With r2SCAN + a Boltzmann size-effect model, we obtain for YCo2Si2 (space group I4/mmm) (averaged over orientations, single crystal with fully diffuse surfaces) (remark: not checked against measurements; its bulk resistivity comes from a calculation that missed its lab check) a 295 K resistivity of a 5 nm-thick film of 28.9 μΩ-cm, a 295 K resistivity of a 10 nm-thick film of 21.5 μΩ-cm, a 295 K resistivity of a 20 nm-thick film of 17.4 μΩ-cm and a 295 K resistivity of a 50 nm-thick film of 15.0 μΩ-cm.
Calculations on one impact of a neutral 15 eV Ar atom on Si(100)-2×1 fully covered by Cl-Si-Si-Cl dimers (incident along the normal, aimed at a point 0.1 Å from the middle of the widest gap between the top atoms, on a line that passes 1.90 Å from Si 1.2 Å below the top and 0.15 Å from Si 2.5 Å below the top, slab at 0 K, depths below the host's highest atom, negative above it) with r2SCAN molecular dynamics (remark: one trajectory, not a mean) yield a distance from the impinging particle to its closest neighbor after 48.4 fs of simulation time of 2.78 Å, a distance from the impinging particle to its closest neighbor after 56.6 fs of simulation time of 2.42 Å, a distance from the impinging particle to its closest neighbor after 71.4 fs of simulation time of 1.88 Å, a distance from the impinging particle to its closest neighbor after 146.4 fs of simulation time of 3.04 Å, a distance from the impinging particle to its closest neighbor after 314.4 fs of simulation time of 2.47 Å and a distance from the impinging particle to its closest neighbor after 434.4 fs of simulation time of 3.23 Å.
Calculations on the etch step (*N)2(*NH)Hf(NH2) + HF(g) + H2O(g) → (*N)2(*NH)HfF + H2O(g) + NH3(g) (HF replacing NH2, with H2O as the proton's relay; Hf in place of the reacting Si atom; the site also has a dative bond to *NH) on β-Si3N4(0001) with NH2 and NH coverages of 6.0 and 6.0 nm⁻² (periodic slab with a lateral area of 1.50 nm²) with r2SCAN+rVV10 yield a Δμ per cell along the outward normal (final minus initial surface, any gaseous product removed) of -0.21 e Å.
With rev-vdW-DF2, we obtain for the reaction Ta(N(CH3)2)* → Ta(CH3NCH2)* + H* on Al-terminated Al3Ta(110) (remark: the barrier may be too low, as DFT didn't follow the whole path) a d(C–H) at the transition state for the bond being cleaved of 1.54 Å, an absolute value of the transition-state imaginary frequency, frozen slab of 924 cm⁻¹, a Bader charge on the adsorbate in the transition state (net) of -0.85 e and a change in forward activation energy on including zero-point energy of -0.13 eV.
Calculations on the reaction dmpd* → CH3C(CH2)CHC(CH2)CH2* + H* on Ru(10-15) (dmpd: 2,4-dimethylpentadienyl) with harmonic transition-state theory on RPBE//rev-vdW-DF2 yield a log₁₀ of the forward rate constant kf (s⁻¹) at 200 °C of 4.6, a log₁₀ of the forward rate constant kf (s⁻¹) at 300 °C of 6.0, a log₁₀ of the forward rate constant kf (s⁻¹) at 400 °C of 7.1 and a base-10 logarithm of the per-site reverse rate constant in s⁻¹ at 300 °C and unit coverages of 5.5.
With rev-vdW-DF2, we obtain for cyclo[CH(SiH3)CHCHCHCH] adsorbate on the Ru/Si-terminated (110) facet of RuSi (CsCl type) (remark: this method missed its lab check on binding energies) a Gibbs free energy change on adsorption (harmonic) at 200 °C and 10 Pa of -1.00 eV, a Gibbs free energy change on adsorption (harmonic) at 300 °C and 10 Pa of -0.68 eV and a Gibbs free energy change on adsorption (harmonic) at 400 °C and 10 Pa of -0.37 eV.
With HISS, we obtain for V_O defect in amorphous In-Ga-Zn oxide, In/Ga/Zn = 4/2/3 (168-atom supercell, sample 4) (remark: a learned potential made the glass; not checked against measurements) an energy of the conduction band minimum relative to the (+2/0) transition level, between each charge state's most favourable site of 0.01 eV.
Calculations on an In atom (bonded to 5 O; 3.61 Å from the defect) at interstitial H (charge +1; as a hydroxyl; nearest metals Zn at 2.2 Å, Zn at 2.5 Å, Zn at 2.5 Å, In at 2.7 Å and Zn at 3.1 Å) in amorphous In-Ga-Zn oxide (In:Ga:Zn = 1:1:2) with LAK on r2SCAN geometries (remark: such values missed their lab check, which had only other elements; a learned potential made the glass) yield a C_Q (e²qQ/h) of ¹¹⁵In of 161 MHz.
With rev-vdW-DF2, we obtain for the surface reaction SiH2Cl2_ads → SiH2Cl_ads + Cl_ads on single-crystal Mo(111) (remark: this method missed its lab check; it probably has a faster way to split) an ETS − EIS, with the adsorbed reactant as initial state of 0.04 eV and a saddle-point energy with respect to the gaseous reactant of -1.96 eV.
Calculations on the reaction [C4H12NSi]* + Hf(NMe2)4 → NMe2* + [C4H12NSi]Hf(NMe2)3* (Hf(NMe2)4 = tetrakis(dimethylamido)hafnium) at a full inhibitor layer of bis(dimethylamino)dimethylsilane (bound by SiMe2(NMe2)2 → SiC4H12N* + C2H6N*; 1.3 per nm²) on clean (110) facet of W (10 Pa gas pressure, 1.48 nm² cell) with transition-state theory on rev-vdW-DF2//r2SCAN+rVV10 (remark: not checked against measurements; from a constrained structure, not a true saddle; with estimated vibrations) yield a decadic logarithm of the rate coefficient in s⁻¹ for reaction out of the adsorbed state at 250 °C of -20.6.
With r2SCAN with HSE06 band edges, we obtain for the Cu_C defect in β-silicon carbide (remark: a further charge may be stable; this method missed its lab check) a most positive stable charge state of 3 e.
With LAK on r2SCAN geometries, we obtain for an O atom (neighbours Zn at 1.91 Å (which has 4 O), Zn at 1.91 Å (4 O), In at 2.06 Å (4 O); H at 2.27 Å; 2.27 Å from the defect) at interstitial H (charge 0; as H on metal; nearest metals Zn at 1.7 Å, In at 2.4 Å, Zn at 2.7 Å, Zn at 3.0 Å and Zn at 3.8 Å) in low-density non-crystalline InGaZnO4 (mass density 5.53 g/cm³) (remark: a learned potential made the glass; the structure isn't a minimum in HSE06; this form is never the stable one in HSE06) a ¹⁷O isotropic hyperfine coupling constant of -52.9 MHz, a ¹⁷O hyperfine principal value (smallest in magnitude) of -33.1 MHz, an intermediate-magnitude principal component of the oxygen-17 hyperfine interaction of -33.7 MHz and a largest-magnitude principal component of the oxygen-17 hyperfine interaction of -91.7 MHz.